Al2La2RaO7 [I4/mmm], temperature: 300, mass of: Ra, mass: 87.6 / Boltzmann equation in r2SCAN, with Ra's mass set to 87.6 / coherence fraction κ_C/(κ_P + κ_C) at 300 K from r2SCAN BTE calculations with one element's mass modified 9.76 % / four-phonon scattering fraction for heat-carrying modes at 300 K from the Boltzmann transport equation with r2SCAN and an altered atomic mass for one element 13.3 % / Λ_50 at 300 K (phonon BTE, r2SCAN, mass of one element changed) 52.0 nm / lattice thermal conductivity along the a axis at 300 K from the Boltzmann transport equation in r2SCAN with the atomic mass of one element changed 5.69 W/m·K / b-axis lattice thermal conductivity at 300 K (BTE, r2SCAN) with the atomic mass of one element changed 5.69 W/m·K / lattice thermal conductivity along the c axis at 300 K (BTE, r2SCAN, one element's mass modified) 5.14 W/m·K
BiInO3 [R3c], temperature: 300, mass of: In, mass: 88.9 / Boltzmann equation in r2SCAN, with In's mass set to 88.9 / coherence fraction κ_C/(κ_P + κ_C) at 300 K from r2SCAN BTE calculations with one element's mass modified 12.00 % / four-phonon scattering fraction for heat-carrying modes at 300 K from the Boltzmann transport equation with r2SCAN and an altered atomic mass for one element 11.5 % / Λ_50 at 300 K (phonon BTE, r2SCAN, mass of one element changed) 40.2 nm / lattice thermal conductivity along the a axis at 300 K from the Boltzmann transport equation in r2SCAN with the atomic mass of one element changed 3.88 W/m·K / b-axis lattice thermal conductivity at 300 K (BTE, r2SCAN) with the atomic mass of one element changed 3.88 W/m·K / lattice thermal conductivity along the c axis at 300 K (BTE, r2SCAN, one element's mass modified) 4.12 W/m·K